{"compound": "Si(110) slab with H atoms on the remaining surface sites", "system": "band of the antisymmetric Si-Cl stretch of Cl bonded to Si (one mode per cell) at the reacting site after the step SiHCl3(g) → SiHCl2* + Cl* (at two bonded surface atoms (bare Ge and bare Ge)), 1.3 nm² surface cell", "method": "rev-vdW-DF2", "remark": "the product may have lower forms", "band position (harmonic approximation) [1/cm]": 542}
{"compound": "α-cristobalite SiO2(101) with 4.9 single silanols per nm²", "system": "band of the twist of CH2 bonded to two C (the higher in wavenumber of 2 such; one mode per cell) at the reacting site after the step O-H* + Ir(MeCp)(chd) → O-Ir(chd)* + MeCpH (chd = 1,3-cyclohexadiene), 1.6 nm² cell", "method": "r2SCAN+rVV10", "remark": "such values missed their lab check in r2SCAN+rVV10; the product may have lower forms", "band position (harmonic approximation) [1/cm]": 1259}
{"compound": "amorphous InGaZnO4 with 6.9 OH per nm²", "system": "band of the bend of OH bonded to Ga and In (the highest in wavenumber of 4 such; one mode per cell) at the reacting site before the step O-H* + O-WF5* → (O)2WF4* + HF (earlier: WF6 binds at O-H and loses F as HF), 1.2 nm² cell", "method": "r2SCAN+rVV10", "remark": "such values missed their lab check in r2SCAN+rVV10; one small patch, and a learned potential made the glass", "band position (harmonic approximation) [1/cm]": 1114, "ω_harm (D in place of H) [1/cm]": 816}
{"compound": "β-Si3N4(0001) with 6.0 NH2 and 6.0 NH per nm²", "system": "band of the Si-N stretch of NH bonded to Hf and Si (one mode per cell) at the reacting site after the step N-Hf(NH2)(NEtMe)2* + NH3 → N-Hf(NH2)2(NEtMe)* + HNEtMe (earlier: Hf(NEtMe)4 binds at N-H and loses NEtMe as HNEtMe, then NH3 replaces the grafted group's NEtMe with NH2, releasing HNEtMe), 1.5 nm² cell", "method": "GGA-PBEsol", "remark": "such values missed their lab check in r2SCAN+rVV10; the product may have lower forms", "band position (harmonic approximation) [1/cm]": 861}
{"compound": "ferroelectric orthorhombic hafnia", "system": "Zr_Hf-C_O associate, charge +1, at a 4-fold site of O, C1 symmetry, local vibrational mode: the only one, mainly a stretch of O-C", "method": "r²SCAN", "remark": "its lab check passed, but had no case like this", "harmonic wavenumber ν̃ [1/cm]": 927, "harmonic LVM frequency (defect carbon as ¹³C instead of ¹²C) [1/cm]": 905, "¹⁸O-labelled mode wavenumber in the harmonic approximation (label replacing one ¹⁶O at 1.45 Å from the C of the defect) [1/cm]": 909}
{"compound": "gallium nitride (GaN)", "system": "Sc_Ga-B_Ga associate, charge +1, Cs symmetry, local vibrational mode: the 8th highest of 8, in a phonon gap", "method": "r²SCAN", "remark": "its lab check passed, but had no case like this", "harmonic wavenumber ν̃ [1/cm]": 424, "harmonic vibrational frequency with the defect's ¹¹B replaced by ¹⁰B [1/cm]": 428}